{"formula": "HfNb₂C₃", "sg": "P3̄m1", "case": "Ti_{Nb}, 1 out of 8", "xc": "PBEsol", "substitution energy [eV]": -0.64}
{"formula": "La3Ir2PtSn3", "sg": "P-62m", "case": "(10-10) surface, 6.5 Å film", "xc": "PBEsol", "work function [eV]": 2.64}
{"formula": "PdGaO₂", "sg": "R3̄m", "case": "(101̄0) facet, 8.4 Å thin film", "xc": "PBEsol", "density of states N(E) averaged over approximately E_F ± 0.2 eV [states/eV per atom]": 0.487}
{"formula": "Mg₅Au₆Ga", "sg": "Immm", "xc": "MACE-MPA-0 (machine-learned potential)", "min. optical phonon freq. at Γ (imag. as negative) [1/cm]": 29.24}
{"formula": "RuCo₂Ni", "sg": "P6̄m2", "xc": "HSE06", "remark": "doubtful: it includes the strain energy of another functional's geometry", "heat of formation [eV per atom]": 0.05}
{"formula": "Y2RuIn3", "sg": "P63/mmc", "case": "(10-10) surface, 5.0 Å film", "xc": "r2SCAN+SOC", "density of states N(E) averaged over approximately E_F ± 0.2 eV [states/eV per atom]": 0.736}
{"formula": "Mg₃In₂SnO₈", "sg": "Cm", "case": "neutral Liᵢ, 28-atom cell, chemical potentials of the pure elements", "xc": "PBEsol", "E_form [eV]": -0.27}
{"formula": "Sr₂P₂O₇", "sg": "C2/m", "xc": "SevenNet-0+D3(BJ) (machine-learned potential)", "heat of formation [eV per atom]": -2.85}